Computed values

According to DFT (PBEsol), Ti4AuCu in P4/mmm, tetragonal (remark: without LO-TO splitting) has a highest zone-center phonon of 301 cm-1.

According to PBEsol+DMFT, Co3N in P6322 (-2.25% biaxial strain in the (11-20) plane) has a largest lasting moment of a d shell in the paramagnet of 0.473 μB, a largest instantaneous moment of a d shell of 1.541 μB and a mass enhancement of the quasiparticles of 1.964.

According to DFT (PBEsol), WFe2ScN in P4/mmm, tetragonal has a magnetic moment of 0.0 μB/atom.

According to r2SCANh, In2GaP3 in I-4m2, tetragonal (pressurized to 2 GPa) has a calculated smallest direct gap of 1.888 eV.